Computed values

r²SCAN predicts that MgScHfTiO6 (R3) has a bulk modulus of 179 GPa.
r²SCAN gives corundum-type cobaltic oxide a bulk modulus of 282 GPa.
r²SCAN predicts that Ba4Mo2ReO12 (R-3m) has a bulk modulus of 121 GPa.
r²SCAN predicts that AlB3C3 (C2/m) has a bulk modulus of 188 GPa.
r²SCAN predicts that Cu2Fe3CrO8 (P2221) has a bulk modulus of 188 GPa.
r²SCAN gives MoGe2 (Pnma) a bulk modulus of 172 GPa.
In experiments on Mg2SiO4 (forsterite (α)), the bulk modulus is 129 GPa (298 K, adiabatic). r²SCAN gives Mg2SiO4 (magnesium orthosilicate) (I-4) a bulk modulus of 95 GPa.
r2SCAN+rVV10 gives Ag6Au2Te3S (C2) a bulk modulus of 57 GPa.